compound  functional  remark  solute segregation energy from the preferred site in bulk aluminum (negative for binding) [eV]
migration of Ge atoms along the symmetric Σ7 [-111] tilt grain boundary on the (321) plane in fcc Al  RPBE  the same calculation in r2SCAN missed its lab check  -0.26